DFT results

| Compound | Symmetry | System | Method | Calculated direct gap E<sub>g</sub>,dir [eV] |
|---|---|---|---|---|
| KYF<sub>4</sub> (11-20) surface | No. 166 | 7.9 Å film | LDA | 6.760 |
| CsGaS<sub>2</sub>-mC16 | - | - | HSE06 | 4.125 |